{"formula": "α-WB", "sg": "I4_1/amd", "xc": "HISS", "mean density of states in a window of roughly ±0.2 eV centred on EF [states/eV per atom]": 0.234}
{"formula": "W3In", "sg": "Pm-3n", "xc": "r2SCAN", "mean density of states in a window of roughly ±0.2 eV centred on EF [states/eV per atom]": 0.415}
{"formula": "ScPdSn", "sg": "F-43m", "xc": "r2SCAN", "mean density of states in a window of roughly ±0.2 eV centred on EF [states/eV per atom]": 0.862, "avg. Fermi velocity vF [10⁵ m/s]": 3.722, "Voigt–Reuss–Hill shear modulus [GPa]": 35.72, "isotropic Young's modulus in the Voigt–Reuss–Hill (VRH) scheme [GPa]": 96.07, "elastic stiffness coefficient c11 [GPa]": 154.6, "elastic stiffness coefficient c12 [GPa]": 77.27}
{"formula": "PbGeSi3", "sg": "R3m", "xc": "r2SCAN", "mean density of states in a window of roughly ±0.2 eV centred on EF [states/eV per atom]": 0.120}